Computed values

At the rVV10 level, AlPSe3 in C2/m shows an average of the 3 shortest interatomic distances from the P site of 2.374 Å.

According to GGA-PBEsol, PtSrP₂ in P2/m has an average of the 3 shortest interatomic distances from the P site of 2.337 Å.